Computed values

Compound	Symmetry	Case	Method	Result
Pb₃CdSeTe₃	Cm, no. 8	(010) face, 6.6 Å thick film	HSE06	⟨d_NN⟩ 2.857 Å; z_max − z_min of the slab's atomic positions 4.793 Å; shortest interatomic contact 2.519 Å
Mg₂AgGaSe₄	I4̄2m, no. 121	(100) face, 14.9 Å thick film	HSE06	⟨d_NN⟩ 2.452 Å; z_max − z_min of the slab's atomic positions 15.30 Å; shortest interatomic contact 2.326 Å
Li₂SrAg₂P₂	R3̄m, no. 166	(101̄1) face, 3.7 Å thick film	r2SCAN	⟨d_NN⟩ 2.472 Å; z_max − z_min of the slab's atomic positions 4.077 Å; shortest interatomic contact 2.318 Å
Pt₃Cu	R3̄m, no. 166	(101̄0) face, 6.3 Å thick film	PBEsol	⟨d_NN⟩ 2.574 Å; z_max − z_min of the slab's atomic positions 4.853 Å; shortest interatomic contact 2.474 Å
magnesium molybdate (MgMoO₄)	C2/c, no. 15	freestanding sheet, 1-layer	HSE06+D3	⟨d_NN⟩ 1.825 Å; thickness t measured between outermost atomic centres 4.383 Å; cell length a 4.812 Å; lattice parameter b 4.857 Å
In3Al2As4Sb	Imm2	(010) surface, 6.4 Å film	HSE06	⟨d_NN⟩ 2.569 Å; z_max − z_min of the slab's atomic positions 4.931 Å; shortest interatomic contact 2.448 Å
Mg₅Zr₄	-	(101)-cut slab, ~8 Å thick ({103} of the parent tetragonal lattice), outermost Mg replaced by Cd	PBEsol	⟨d_NN⟩ 2.914 Å; thickness t measured between outermost atomic centres 5.417 Å; nearest-neighbor distance between a substituted site and the rest of the film 2.929 Å
zinc diarsenide (ZnAs₂)	P4₃2₁2, no. 96	(001) face, 14.5 Å thick film	HSE06	⟨d_NN⟩ 2.420 Å; z_max − z_min of the slab's atomic positions 12.84 Å; shortest interatomic contact 2.399 Å
InTe	R-3m	sheet, 1 layer	HSE06+D3	⟨d_NN⟩ 2.815 Å; thickness t measured between outermost atomic centres 5.506 Å; cell length a 4.328 Å
CdZn₂S₃	Imm2, no. 44	(100) face, 5.8 Å thick film	HSE06	⟨d_NN⟩ 2.323 Å; z_max − z_min of the slab's atomic positions 4.276 Å; shortest interatomic contact 2.260 Å
La₂Al₂Ge	Cmcm, no. 63	(100) face, 4.1 Å thick film	r2SCAN	⟨d_NN⟩ 2.785 Å; shortest interatomic contact 2.538 Å
Sc₄RuZn	P4/mmm, no. 123	(110) face, 9.1 Å thick film	r2SCAN	⟨d_NN⟩ 2.735 Å; z_max − z_min of the slab's atomic positions 6.848 Å; shortest interatomic contact 2.592 Å
HgVO₃	P1̄, no. 2	freestanding sheet, 1-layer	r2SCAN+D3(BJ)	⟨d_NN⟩ 1.772 Å; thickness t measured between outermost atomic centres 4.833 Å; cell length a 3.613 Å; lattice parameter b 9.041 Å
Ti₃PdAl₂	Cmmm, no. 65	(100) face, 9.5 Å thick film	r2SCAN	⟨d_NN⟩ 2.670 Å; z_max − z_min of the slab's atomic positions 7.643 Å; shortest interatomic contact 2.559 Å
AgBiF₄	P4/mmm, no. 123	(101) face, 13.0 Å thick film	HSE06	⟨d_NN⟩ 2.347 Å; z_max − z_min of the slab's atomic positions 11.56 Å; shortest interatomic contact 2.205 Å
Sb₆Se₄Te₅	C2/m, no. 12	freestanding sheet, 1-layer	r2SCAN+D3(BJ)	⟨d_NN⟩ 2.881 Å; thickness t measured between outermost atomic centres 7.489 Å; cell length a 4.156 Å; lattice parameter b 21.51 Å